| crystal | symmetry | case | theory | result |
|---|---|---|---|---|
| Sc6Fe2Tl | Immm | (100) surface | r²SCAN | work function Φ 2.92 eV |
| GaCu2Ba | P63/mmc, No. 194 | - | r²SCAN | heat of formation -0.25 eV atom⁻¹ |
| ZnLa3O | Cmcm, No. 63 | (001) facet | r²SCAN | surface energy γ 0.90 J m-2 |
| Na2SnB2O6 | R-3, No. 148 | - | HSE06 | calculated band gap 5.29 eV |
| NbZrC2 | R-3m, No. 166 | - | r²SCAN | median-to-maximum ratio of the plasma frequencies along the three principal axes 0.94; solar-weighted absorptance of a planar surface 48 %; luminous transmittance in daylight (10 nm film) 49 %; −Re(ε)/Im(ε) at a wavelength of 633 nm 0.00; spectral reflectance at 633 nm 28 %; reflectance contrast between polarisations at 633 nm 3 points |
| MoLu2Ba3O9 | P-3m1, No. 164 | - | r²SCAN | net spin moment 0.00 μB/atom |
| AuY4Te3 | Pm-3m, No. 221 | - | r2SCAN+rVV10 | calculated density 6.86 g cm⁻³; energy above the lowest-energy combination of other phases 110 meV atom⁻¹; cohesive energy per atom 4.90 eV atom⁻¹; density of states at the Fermi energy 0.80 per eV per atom |
| Sn5AuSe4 | I4/mmm, No. 139 | - | r2SCAN+rVV10 | calculated density 7.17 g cm⁻³; energy above the lowest-energy combination of other phases 57 meV atom⁻¹; cohesive energy per atom 3.55 eV atom⁻¹; density of states at the Fermi energy 0.21 per eV per atom |
| PtSrGe | P213, No. 198 | - | r2SCAN+rVV10 | net spin moment 0.00 μB/atom |
| AlSr3N3 | P63/m, No. 176 | - | Boltzmann equation in the hybrid HSE06 | relative coherence contribution to the lattice thermal conductivity at 300 K (BTE, HSE06) 4.77 %; HSE06 Boltzmann-transport lattice thermal conductivity anisotropy (highest/lowest direction) at 300 K 1.69; min. principal κL (300 K, BTE, HSE06) 3.89 W m-1 K-1; mean relative phonon linewidth at 300 K (BTE, HSE06) 2.12 %; directionally averaged HSE06 κL at 300 K 4.78 W m-1 K-1 |
| Ga2SiS | I-42d, No. 122 | - | r²SCAN | phonon thermal conductivity κph in the direction where it is highest, from the Boltzmann equation with r2SCAN at 300 K 13.08 W m-1 K-1 |
| NiNb4Ge | I422, No. 97 | (321) facet, no spin | r²SCAN | surface energy γ 2.53 J m-2 |